Calculated properties

Calculations on the Ga–Te antisite pair in Ga₂Te₅ (I4/m, #87) (charge: 0) with r²SCAN+rVV10 yield a ΔE for site exchange of a nearby atom pair of 2.62 eV.
With r²SCAN, we obtain for the Ag–Si antisite pair in Ag₆SiO₈S (I4₁/amd, #141) (charge: 0) a ΔE for site exchange of a nearby atom pair of 6.11 eV.
With r²SCAN, we obtain for the Lu–Ru antisite pair in Ru₂Lu₂O₇ (Fd3̄m, #227) (charge: 0) a ΔE for site exchange of a nearby atom pair of 3.08 eV.
Calculations on the Sb–Si antisite pair in chalcopyrite ZnSiSb₂ (charge: 0) with r²SCAN+rVV10 yield a ΔE for site exchange of a nearby atom pair of 0.70 eV.